First-principles data

r2SCAN+rVV10 gives the reaction O-H* + HfCp(NMe2)3 → O-Hf(C5H5)(NMe2)2* + HNMe2 (HfCp(NMe2)3 = (cyclopentadienyl)tris(dimethylamido)hafnium) at a full inhibitor layer of 1-octanethiol (bound by OctSH + OH* → C8H17S* + H2O; 4.2 per nm²), less one molecule per cell, on a-HfO<sub>2</sub> (6.7 OH/nm²) (1.19 nm² supercell) (remark: not checked against measurements; a surface atom is drawn up, over an unknown barrier; one patch of a glass that a learned potential made; the top may be a constrained point on the way into the layer) a TS energy relative to separated reactants of 1.34 eV and a change in transition-state energy due to the inhibitor (inhibited − uninhibited, most favorable site on each) of 3.07 eV. optB88-vdW//r2SCAN+rVV10 gives the reaction [C4H11O3Si]H* + HfCp(NMe2)3 → [C4H11O3Si]Hf(C5H5)(NMe2)2* + HNMe2 (HfCp(NMe2)3 = (cyclopentadienyl)tris(dimethylamido)hafnium) at a full inhibitor layer of butyltrihydroxysilane (bound by Si(nBu)(OH)3 → SiC4H11O3* + ½ H2; 5.4 per nm²) on clean (110) facet of W (1.48 nm² supercell) (remark: not checked against measurements; from a constrained structure, not a true saddle) a TS energy relative to separated reactants of 4.63 eV and a ΔE‡ (from the adsorbed state) of 5.39 eV. r2SCAN+rVV10 gives the reaction [C4H9S]* + Co(CO)3(NO) → [C4H9S]Co(CO)2(NO)* + CO at a full inhibitor layer of butanethiol (bound by BuSH → C4H9S* + ½ H2; 6.1 per nm²), less one molecule per cell, on clean (111) facet of Cu (1.48 nm² supercell) (remark: not checked against measurements; the top may be a constrained point on the way into the layer) a TS energy relative to separated reactants of 0.57 eV and a ΔE‡ (from the adsorbed state) of 1.06 eV. optB88-vdW//r2SCAN+rVV10 gives the reaction WOCl4 → WOCl3* + Cl* at a full inhibitor layer of butanethiol (bound by BuSH → C4H9S* + ½ H2; 5.6 per nm²), less one molecule per cell, on clean (100) surface of TiN (1.78 nm² supercell) (remark: not checked against measurements; other bonds change too; the inhibitors move aside, over an unknown barrier; the reference layer relaxed to a lower form; the top may be a constrained point on the way into the layer) a TS energy relative to separated reactants of -0.06 eV and a change in transition-state energy due to the inhibitor (inhibited − uninhibited, most favorable site on each) of 3.87 eV. rev-vdW-DF2//r2SCAN+rVV10 gives the reaction [C3H4F3S]* + Hf(NMe2)4 → NMe2* + [C3H4F3S]Hf(NMe2)3 (Hf(NMe2)4 = tetrakis(dimethylamido)hafnium) at a full inhibitor layer of CF3C2H4SH (bound by CF3C2H4SH → C3H4SF3* + ½ H2; 5.7 per nm²) on bare Ru(0001) (1.57 nm² cell) (remark: not checked against measurements; a surface atom is drawn up, over an unknown barrier; an inhibitor lifts off the surface, over an unknown barrier; from a constrained structure, not a true saddle) a TS energy relative to separated reactants of 7.93 eV and a ΔE‡ (from the adsorbed state) of 8.38 eV. rev-vdW-DF2//r2SCAN+rVV10 predicts that the reaction O-[C3H9Si]* + Co(iPr-amd)2 → O-Co(iPr-amd)* + [C3H9Si]iPr-amd (Co(iPr-amd)2 = bis(N,N'-diisopropylacetamidinato)cobalt) at a full inhibitor layer of (dimethylamino)trimethylsilane (bound by SiMe3(NMe2) + H* → SiC3H9* + C2H7N; 2.8 per nm²) on amorphous SiO2 with 4.1 OH per nm² (1.45 nm² cell) (remark: not checked against measurements; a higher saddle may lie on the way; from a constrained structure, not a true saddle; one patch of a glass that a learned potential made; the slab has a lower form) has a TS energy relative to separated reactants of 2.38 eV and a ΔE‡ (from the adsorbed state) of 3.11 eV.